Computed values

[rev-vdW-DF2] bare rutile SnO2(110), ordered monolayer of the amine C10H6F17N (R-NH2 → RNH2*, R = 1H,1H,2H,2H-perfluorodecyl), 2.33 molecules per nm², 1 per cell (remark: sensitive to the slab's thickness): gauche defect count of the molecular tails = 0 per cell, mean count of surface attachment bonds = 1 per molecule, molecule–substrate bond length d(N–Sn) = 2.28 angstrom
[r²SCAN] an O vacancy near the interface of amorphous Al2O3 on amorphous SiO2, 6.1 Å into the amorphous SiO2 from interface 1, total charge 0, reaction: among the atoms of Si-Si + H2O, a step that breaks O-H and forms Si-H (remark: one path at one site in one model; a more direct path may be much lower; may include a change elsewhere in the stack; the start is hardly a minimum; the top is that of the reactants' approach, before the bond breaks; the bond breaks after this top; only H's modes are counted, with one too many at the saddle; not checked against measurements): ZPE correction to the forward barrier (H) = -0.016 eV, zero-point energy contribution to the forward reaction barrier for deuterium = -0.011 eV, change in reverse barrier height due to zero-point energy, H case = 0.056 eV, zero-point vibrational energy correction to the reverse activation barrier, deuterium isotope = 0.040 eV, zero-point energy correction to the reaction energy, with hydrogen = -0.072 eV, zero-point energy contribution to ΔE of reaction, with deuterium = -0.051 eV
[HSE] germanium-I, C_{Ge}–As_{Ge} complex, total magnetic moment 1 μB for q = 0 and 0 μB for q = -1 (remark: the pair isn't bound at some charges; such values missed their lab check): E_rel (q = 0, from the q = -1 geometry) = 0.13 eV, Huang–Rhys factor for lattice relaxation after the charge-state change -1 → 0, evaluated in charge state 0 = 6.3, ħΩ (charge 0, 0/-1 configuration coordinate) = 21 meV, E_rel (q = -1, from the q = 0 geometry) = 0.12 eV, Huang–Rhys factor for lattice relaxation after the charge-state change 0 → -1, evaluated in charge state -1 = 5.7, ħΩ (charge -1, 0/-1 configuration coordinate) = 21 meV
[HSE06 on r2SCAN geometries] amorphous oxide of Ga and Zn in the atomic ratio 1:1, O atom (bonded to 3 Ga at 1.87 to 1.92 Å), pristine, quenched model 3 (remark: such values missed their lab check; a learned potential made the glass): ¹⁷O quadrupolar coupling constant C_Q = 6.12 MHz
[r²SCAN] amorphous oxide of Ga and Zn in the atomic ratio 1:5, Zn atom (bonded to 4 O; 3.54 Å from the defect) at interstitial H (charge -1; as H on metal; nearest metals Zn at 1.7 Å, Zn at 1.7 Å, Zn at 2.2 Å, Zn at 2.8 Å and Zn at 3.4 Å) (remark: not checked against measurements; a learned potential made the glass; usually not the lowest form at this charge; without the cell's charged background, about 0.2 eV higher per unit of positive charge; with the core hole its sign may differ): initial-state Zn 1s core-level shift (CLS) from the mean Zn binding energy in the defect-free film = -0.18 eV, ΔE_B(Zn 1s, initial state) with respect to the same site in the defect-free cell = -0.01 eV
[r2SCAN+rVV10] an O dangling bond (backed by one Si) with added H near the interface of amorphous SiO2 on monolayer MoS2, 1.5 Å into the amorphous SiO2 from interface 1 (remark: one site in one model; this method missed its lab check): O–H bond length in charge state 0 = 0.963 angstrom, harmonic O-H stretch frequency at charge 0 = 3797 1/cm, anharmonic O–H stretch-mode frequency at charge state 0 = 3627 1/cm, harmonic O-D stretching-mode wavenumber in the 0 charge state = 2764 1/cm, anharmonic O-D LVM wavenumber, q = 0 = 2673 1/cm
[r²SCAN] added Re atom in a-Ti38B25N37, relaxation started from the biggest holes in the network, averaged over sites (remark: a learned potential made the glass): atoms-in-molecules (AIM) charge on Re in its relaxed site = 0.27 e, Bader atomic volume of Re in the relaxed resting position = 16.9 Å3, local moment on the Re atom at its resting site = 0 μ_B, nearest-neighbor distance of Re in the relaxed structure = 2.07 angstrom
[r²SCAN] orthorhombic Cu3Sn (Pmmn), (011) face, D0a structure, axes b < c < a, 16.0 Å slab, relaxed in the 1×1 cell, cut between atomic planes 0.61 Å apart, with Cu outermost on both sides, for the Cu atom 0.99 Å below the outermost atom: vertical shift from the bulk lattice site (positive towards the vacuum) = -0.15 angstrom, in-plane displacement from the bulk position = 0.19 angstrom, Bader charge = -0.11 e, minimum Cu-Cu distance = 2.504 angstrom
[r²SCAN] rutile germanium dioxide, point defect V_{Ge}, total magnetic moment 2 μB for q = 0 and 1 μB for q = -1 (remark: the same atoms are lower as another defect; the spin is unsure; from an extrapolated curve; such barriers missed their lab check, and real ones can be far lower): classical activation energy for hole capture at charge -1, from the CC diagram = 0.00 eV
[HSE06-D3(BJ)//r2SCAN+rVV10] clean α-Al2O3(0001) surface, reaction Al(OiPr)3* + 3 H* (on O) → Al vacancy holding 3 H + Al(OiPr)3(g) at a top Al atom (originally bonded to 3 O), simulation cell with a 1.37 nm² cross-section parallel to the surface (remark: not checked against measurements): energy cost of releasing the etch product from the surface into the gas phase = 7.87 eV
[LAK on r2SCAN geometries] amorphous multicomponent oxide with In, Ga and Zn cations in a mole ratio of 1:4:1, Ga atom (bonded to 5 O; 3.41 Å from the defect) at interstitial H (charge -1; as H on metal; nearest metals Zn at 1.6 Å, Ga at 1.8 Å, Ga at 2.4 Å, Ga at 2.8 Å and Ga at 2.9 Å) (remark: such values missed their lab check; a learned potential made the glass; usually not the lowest form at this charge; includes a lasting rearrangement of the glass; the sign means little, as η is near 1): ⁷¹Ga C_Q = 10.3 MHz
[HSE] cubic ordered Mg0.25Zn0.75Se (P-43m), point defect C_{Zn}, ordered alloy: PL FWHM (300 K, electron capture, initial charge +2) = 0.48 eV